Simulation summary

We ran r2SCAN+rVV10 on atomic F on bare m-ZrO2 (001) (coverage of 0.93 nm⁻²) (remark: the surface is metastable, as it has a lower form; a bond of the surface opens) and found that its length of the shortest adsorbate-to-surface F-Zr bond is 2.03 Å.